Calculations on Co₄MgTi (space group F4̄3m) with r2SCAN yield a lightness (L*) of 81, a redness (a*) of 4, a CIELAB yellow-blue coordinate b* of -1 and a CIELAB chroma C* of 4. Calculations on CuMg₃₀O₃₂Sr (space group P4/mmm) with HSE06 yield a calculated electronic band gap of 3.96 eV. Calculations on HfMgN₄Zr₂ (space group P2/m) with r2SCAN yield a single-crystal elastic constant C46 of 5.9 GPa. With HSE06, we obtain for BaF₆Ir (space group R3̄) a size of the largest magnetic moment inside any iridium atomic sphere of 0.55 μB.